With r²SCAN+rVV10, we obtain for the etch step (*Ge)2Ge(OH)2 + H2O(g) + NH3(g) → (*Ge)Ge(OH)3 + *GeH + NH3(g) (H2O breaking the Ge-Ge back bond, with NH3 as the proton's relay; once the site has reacted with 1 H2O) on Ge(100)-(2×1), with one H on each dimer atom (1.28 nm² cell) (remark: the saddle covers only a later part of the step) a lower limit of the transition-state imaginary vibrational frequency of 828 cm-1. With RPBE//r²SCAN+rVV10, we obtain for the reaction OH* + H2O2 → OOH* + H2O (surface group's replacement) on hydroxylated anatase TiO2(001) with 4.7 terminal OH/nm² (1.28 nm² cell) (remark: not checked against measurements; a higher saddle may lie on the way) an Ea (relative to the adsorbed state) of 1.09 eV, an energy of the transition state above the separated reactants of 0.77 eV, a reverse reaction barrier relative to the adsorbed product state of 0.38 eV and an overall reaction barrier, maximum energy rise from any state to a subsequent state, including product desorption of 1.09 eV. Calculations on an O atom (bonded to 1 In, 1 Ga and 1 Zn; 2.42 Å from the defect) at interstitial H (charge +1; as a hydroxyl; nearest metals Ga at 2.3 Å, In at 2.8 Å, Ga at 3.0 Å, Zn at 3.1 Å and Ga at 3.2 Å) in amorphous In-Ga-Zn oxide (In:Ga:Zn = 1:4:1) with HSE06 on r²SCAN geometries (remark: such values missed their lab check; a learned potential made the glass; includes a lasting rearrangement of the glass) yield a ¹⁷O NMR quadrupolar coupling parameter C_Q of 3.59 MHz. Calculations on antimony on the nitrogen site (Sb_N) in tantalum heminitride [P-31m, no. 162] (the lowest of the inequivalent sites) with DFT-r2SCAN yield a Sb Bader charge of -1.14 e, an atomic magnetic moment of antimony of 0 μB, a defect relaxation volume of 26.1 Å3, a minimum Sb-Ta distance of 2.53 angstrom and a minimum Sb-N distance of 3.15 angstrom. Calculations on cobalt on the silicon site (Co_Si) in disilicon dinitride oxide [Cmc21, no. 36] (charge 0, spin 5/2, about C1 symmetry, nucleus: Si with 1 O at 1.62 Å and 3 N at 1.71 to 1.73 Å, 2.98 Å from the atom with the most spin) with DFT-HSE06 (remark: the isotropic part lacks core polarization) yield a ²⁹Si isotropic hyperfine coupling constant of -1.22 MHz and an anisotropic ²⁹Si hyperfine constant b (A∥ = a + 2b) of -0.66 MHz. With DFT-r2SCAN, we obtain for the complex formed by nitrogen on the phosphorus site and a vacant phosphorus site (N_P–Va_P) in zinc-blende gallium monophosphide (charge +3, Cs symmetry, local vibrational mode: the highest of 3, mainly a stretch of Ga-N) a harmonic vibrational wavenumber of 564 cm-1, a harmonic frequency calculated in the 64-atom host supercell with one k-point of 573 cm-1 and a localised-mode wavenumber in the harmonic approximation for ¹⁵N rather than ¹⁴N on the defect's N site of 547 cm-1. Calculations on manganese on the zirconium site (Mn_Zr) in m-zirconium(IV) oxide (charge +1, spin 2, about C1 symmetry, nucleus: Zr with 7 O at 2.04 to 2.28 Å, 3.14 Å from the atom with the most spin) with DFT-HSE06 yield a Voronoi spin population of the atom of 0.001 electrons and a site-projected net spin of s character (PAW sphere) of 0.002 electrons. Calculations on an O atom (bonded to 3 Ga; 3.06 Å from the defect) (the lower in coupling of 2 such) at an O vacancy (charge 0; the missing O was bonded to 1 In and 2 Ga; nearest metals In at 1.8 Å, Ga at 1.8 Å, Ga at 3.0 Å, Ga at 3.1 Å and Ga at 3.5 Å) in amorphous In-Ga oxide (In:Ga = 1:5) with LAK on r²SCAN geometries (remark: such values missed their lab check; a learned potential made the glass) yield a ¹⁷O NMR quadrupolar coupling parameter C_Q of 4.10 MHz. With ωB97M-V//ωB97X-D3(BJ), we obtain for an intermediate species in the vapor-phase ligand exchange of TaH(CH3)2Cl2 with BH3 producing TaH2(CH3)Cl2 and BH2CH3 (singlet, with both the old and the new bonds) (remark: not checked against measurements) a ΔH(298 K) relative to separated reactants of -147.7 kJ/mol. With RPBE-D3//r²SCAN+rVV10, we obtain for acetylacetone (enol) adsorbed on Si(100)-(2×1), with one Br on each dimer atom (coverage 0.85 per nm², intact) (remark: not checked against measurements) an E_slab+ads − E_slab − E_ads,free of -0.42 eV. Calculations on the gas-phase dissociative electron attachment e⁻ + HfCp(OMe) → Hf(OMe) + Cp⁻ with CCSD(T)//ωB97X-D3(BJ) (remark: not checked against measurements) yield a 0 K thermochemical limit for the reaction of 2.47 eV. With LAK on r²SCAN geometries, we obtain for an O atom (bonded to 1 In, 1 Ga and 1 Zn; 2.95 Å from the defect) at an O vacancy (charge +2; the missing O was bonded to 2 In, 1 Ga and 1 Zn; nearest metals In at 2.3 Å, Zn at 2.5 Å, Ga at 2.8 Å, In at 2.8 Å and Ga at 3.0 Å) in a-InGaZnO (In:Ga:Zn = 1:1:2) (remark: such values missed their lab check; a learned potential made the glass) a ¹⁷O NMR quadrupolar coupling parameter C_Q of 4.17 MHz. Calculations on GaAlAs2:Se (P-4m2, 6.25% of As sites, [Se] = 1.4×10²¹ cm⁻³) (ordered alloy, periodic array of neutral dopants, at the undoped r2SCAN lattice, no spin-orbit coupling) with TASK on r²SCAN geometries (remark: the same calculation in HSE06 missed its lab check) yield a calculated doping-induced change in the separation of the host-like conduction and valence band edges of -0.001 eV. Calculations on the band of the rock of NH2 bonded to Hf (one mode per cell) at the reacting site before the step N-H* + N-Hf(NH2)3* → (N)2Hf(NH2)2* + NH3 (earlier: HfCl4 binds at N-H and loses Cl as HCl, then NH3 replaces the grafted group's Cl with NH2, releasing HCl (three times)) on β-Si3N4(0001) with 6.0 NH2 and 6.0 NH per nm² (1.5 nm² cell) with DFT-PBEsol (remark: not checked against measurements; less sure, as it couples to atoms that were held) yield an absolute IR intensity A per cell (E-field perpendicular to the surface) of 12 km/mol. Calculations on an ordered alloy with Ca substituting for 1 of 16 Ru atoms in elemental ruthenium [P63/mmc, no. 194] (neutral Ru15Ca cell of symmetry P-6m2, in tension along [0001], other stresses relaxed) with DFT-r2SCAN (remark: run without spin, though a magnetic state lies lower at the highest stress) yield a volume change at 15% tensile strain of 8.7 %, a volume change at 17.5% tensile strain of 10.1 % and a volume change at 20% tensile strain of 11.6 %. Calculations on a polar orthorhombic Hf0.5Zr0.5O2(111) thin film (space group Pca2_1) with rhodium (111) top and bottom electrodes shorted together (6 cation planes thick, ordered alloy, fcc Rh strained to fit the film, abrupt single-domain model, polarization counted from cubic fluorite, with 1/2 O added for each outermost cation at its top interface, at the top electrode) with TASK on r²SCAN+rVV10 geometries (remark: the same calculation in r2SCAN+rVV10 missed its lab check; includes any change in the interface's bonding) yield a ferroelectric modulation of the electron barrier height (polarisation away from minus towards the electrode) of -0.20 eV. Calculations on the reaction Ir(MeCp)(cod)* → Ir(cod)* + (MeCp)* on Ir(211) precovered with 7.7 CO per nm² (1.82 nm² cell, cod: 1,5-cyclooctadiene) with r²SCAN+rVV10//rev-vdW-DF2 (remark: the same calculation in rev-vdW-DF2 missed its lab check on clean surfaces' barriers; no saddle, and the path may rise further) yield an Ea along the proposed path (from the adsorbed reactant) of 0.63 eV and a highest energy on the proposed pathway, relative to the vapor-phase reactant of -1.23 eV. Calculations on the complex formed by tin on the indium site and a vacant oxygen site (Sn_In–Va_O) in bixbyite diindium trioxide (on the In site with 6 O neighbours at a mean 2.19 Å, net spin 1 μB at charge +2 and 0 μB at charge +1) with DFT-HSE06 (remark: one charge is never the lowest (negative U); the pair isn't bound at some charges; the host also self-traps holes; such barriers missed their lab check, and real ones can be far lower) yield a classical hole capture barrier at charge +1 from the configuration coordinate diagram of 0.39 eV. Calculations on a Ga atom (neighbours O at 1.85, 1.92, 1.92, 1.94 and 2.02 Å; nearest metal Ga at 2.88 Å; 4.95 Å from the defect) at an O vacancy with one H 2.3 Å away (charge 0; as H on metal; the missing O was bonded to 3 Ga; the metals nearest to the vacant site are Ga at 1.8 Å, Ga at 2.0 Å, Ga at 2.2 Å, Ga at 3.1 Å and Zn at 3.4 Å) in a-GaZnO (Ga:Zn = 5:1) with LAK on r²SCAN geometries (remark: not checked against measurements; a learned potential made the glass; the isotropic part lacks core polarization; this form is never the stable one in HSE06) yield an isotropic hyperfine parameter for ⁶⁹Ga of 60.2 MHz, a smallest-magnitude principal value of the ⁶⁹Ga hyperfine tensor of 58.0 MHz, a principal ⁶⁹Ga hyperfine coupling constant of intermediate magnitude of 58.2 MHz and a ⁶⁹Ga hyperfine principal value (largest in magnitude) of 64.2 MHz. Calculations on the reaction Rh(acac)(cod)* + O* → Rh(acac)* + cyclo[CH(O)CH2CH2CHCHCH2CH2CH]* on Rh(100) (acac: acetylacetonate, cod: 1,5-cyclooctadiene) with r²SCAN+rVV10//rev-vdW-DF2 (remark: this method puts whole depositions too far uphill) yield a surface reaction energy ΔE, each adsorbate in its own cell of 0.24 eV. With HSE06-D3(BJ)//r²SCAN+rVV10, we obtain for the etch step (*O)SiF3 + HF(g) → *OH + SiF4(g) (HF breaking the last Si-O back bond, with a neighbouring group of the surface as the proton's relay; once the site has reacted with 2 HF) on non-crystalline SiO2 with free OH at an areal density of 1.4 nm⁻² (at the Si that starts bonded to F at 1.56, F at 1.57, F at 1.58 and O at 1.59 Å, whose 1.59 Å bond breaks, 1.45 nm² cell) (remark: r2SCAN+rVV10 missed its lab check on barriers; a higher saddle may lie on the way; one patch of a glass that a learned potential made; one site of one small amorphous model; the saddle covers only a later part of the step; the surface is metastable, as it has a lower form) a forward barrier from the adsorbed state of 1.86 eV and a ΔETS vs. isolated reactants of 1.44 eV. Calculations on moly disilicide [P6222, no. 180] (C40 structure, in shear on (11-21) along [1-100], other stresses relaxed) with DFT-PBEsol (remark: treated as a metal, though r2SCAN gives it a small gap) yield a shear force per unit deformed area at 1.4% shear strain of 2.44 GPa, a shear force per unit deformed area at 3.5% shear strain of 6.06 GPa, a shear force per unit deformed area at 7% shear strain of 11.7 GPa, a shear force per unit deformed area at 10.5% shear strain of 16.6 GPa, a shear force per unit deformed area at 14% shear strain of 20.4 GPa and a shear force per unit deformed area at 17.5% shear strain of 22.9 GPa. Calculations on F trapped at a vacancy of Ta in Ta2AlC [P63/mmc] (F next to 3 Al and 1 Ta, including the vacancy's formation, F taken from F2 gas, removed Ta referred to the pure element) with r²SCAN+rVV10 on rescaled r²SCAN geometries (remark: not checked against measurements) yield an E_sol (no ZPE) of 0.07 eV and a ZPE-corrected solution energy (ZPE from r2SCAN) of 0.09 eV. With DFT-r2SCAN, we obtain for cobalt monoaluminide [Pm-3m, no. 221] (in tension along [100], other stresses relaxed) (remark: run without spin, though a magnetic state lies lower at the highest stress) an energy relative to the unstrained structure at 15% tensile strain of 120.9 meV atom⁻¹, an energy relative to the unstrained structure at 17.5% tensile strain of 152.9 meV atom⁻¹, an energy relative to the unstrained structure at 20% tensile strain of 185.4 meV atom⁻¹, an energy relative to the unstrained structure at 22.5% tensile strain of 218.8 meV atom⁻¹ and an energy relative to the unstrained structure at 25% tensile strain of 253.3 meV atom⁻¹. With G₀W₀@r²SCAN + r²SCAN relaxation energies, we obtain for interstitial Si in Zn4SeS3 [P-43m] (an ordered alloy) (remark: a lower state may be missing; a charge may not be stable; the host's gap may be too narrow; not converged with the cell's size; not checked against measurements) a (+2/+1) level relative to the valence band maximum of 1.68 eV, a (+1/0) level relative to the valence band maximum of 1.70 eV, an acceptor ionization energy (0/-1) of 3.09 eV and a (-1/-2) level relative to the valence band maximum of 3.11 eV. Calculations on an individual indium atom on otherwise adsorbate-free NiSi(010) (Pnma indexing, smallest lattice constant b) with rev-vdW-DF2 (remark: the same calculation in r2SCAN+rVV10 missed its lab check on barriers; probably depends on the cell's size; the thin slab distorts; the surface is metastable, as it has a lower form) yield a hopping barrier along the easiest diffusion direction of 0.430 eV and an Ed (hopping, second easiest direction) of 0.578 eV. Calculations on CF4 on unpassivated, bare Ti(0001) (coverage 0.84 per nm², intact) with r²SCAN+rVV10 (remark: the program warned about an electronic state; the slab's magnetism is unchecked; the slab's magnetism is probably much exaggerated) yield a surface distortion energy of 0.00 eV, a ΔE_def of the adsorbate of 0.00 eV, an interaction energy (E_int) of the distorted fragments, adsorbate and surface of -0.16 eV, a nonlocal dispersion contribution to the adsorption energy of -0.13 eV, a ΔZPE_ads of 0.01 eV and a highest adsorbate harmonic frequency of 1242 cm-1. Calculations on a cluster of 6 Re atoms on a WS2 monolayer (lowest form found, unreacted with the surface) with HSE06+D3(BJ)//r²SCAN+rVV10 (remark: the same calculation in r2SCAN+rVV10 missed its lab check; rests on an intact structure that is metastable against reacting with the surface) yield a dissociation energy into adsorbed 4-atom and 2-atom clusters of 5.25 eV. With DFT-r2SCAN, we obtain for WC [P-6m2] (WC-type structure, in shear on (0001) along [2-1-10], other stresses relaxed) (remark: past the first instability in r2SCAN) a minimum W–C distance at maximum stress among atoms that are neighbors in the unstrained crystal of 2.06 angstrom and a maximum W–C bond length at peak stress (bonds as defined in the unstrained crystal) of 2.51 angstrom. With DFT-r2SCAN, we obtain for a Ge vacancy with added 3 H near the interface of pseudomorphic Si0.5Ge0.5 on Si(001) (3.5 Å into the Si0.5Ge0.5 from interface 1) (remark: one site in one model; the same calculation in HSE06 missed its lab check) a Fermi level position above the Si0.5Ge0.5 VBM where the stable charge state changes between 0 and -1 of 0.11 eV. With rev-vdW-DF2//r²SCAN+rVV10, we obtain for initially bare rutile SnO2(110), after replacing 0.8 O per nm² by 2 Br each (1.29 nm² cell) (remark: sensitive to the slab's thickness) a shift of the vacuum level from the unmodified surface, relative to the potential deep in the slab of 0.04 eV. Calculations on germanium on the hafnium site (Ge_Hf) in hafnon (hafnium(IV) silicate) (net spin 1 μB at charge +1 and 0 μB at charge 0) with DD-r²SCAN (remark: such values missed their lab check) yield an Eem^vert (e⁻ capture, initial q = +1) of 5.82 eV, an E_abs for electron photoemission to the conduction band from q = 0 (vertical) of 8.41 eV, a vertical transition energy for radiative hole capture, initial charge state 0 of 0.17 eV and a Franck-Condon photoionization energy for hole release from charge +1 of 2.77 eV.